Computed values

c-silicon, substitutional Sn next to a single vacancy (SnSi–VSi), charge 0, spin 1, about D3d symmetry, nucleus: Si with 3 Si at 2.35 to 2.40 Å and 1 Sn at 2.86 Å, with the most spin, mean of 6 alike by HSE06 hybrid DFT (remark: the ground state is unsure; the isotropic part lacks core polarization) => ²⁹Si isotropic hf coupling (A$_{xx}$ + A$_{yy}$ + A$_{zz}$)/3 -73.0 MHz, anisotropic part b of the silicon-29 hyperfine interaction (where A∥ = a + 2b) -11.4 MHz